First-principles data

According to r²SCAN ΔSCF on HSE06 geometries, a Si atom (bonded to 3 C at 1.83 to 1.88 Å; 3.5 Å from the defect's centre; 0.9 Å into the 4H-SiC from the interface at the Si face (0001) of 4H-SiC) at a C dangling bond (backed by three Si, a C adatom over a second-layer C) with N in place of the C (charge -1; spin moment 1 μB; 0.3 Å into the amorphous SiO2 from the interface at the Si face (0001) of 4H-SiC) in a stack of SiO2 on the polar planes of SiC (4H polytype) (remark: atoms' shifts narrowly missed their lab check; one small model of the interface; the mean of any spin-split line; its carriers may lie in a trap of the stack's own; atoms move off their sites; the frozen core made Si's shifts 12% too large in test molecules) has a Si 2p BE shift (reference: mean peak position inside defect-free 4H-SiC) of -0.95 eV.